Simulation summary

Calculations on the (0 0 1) face of AlGaSiZr in I-4m2, No. 119 with r2SCAN yield an E_surf of 1.14 J/m^2.
Calculations on the (2 1 1) face of Co3Sb4Th3 in I-43d, No. 220 with r2SCAN yield an E_surf of 1.07 J/m^2.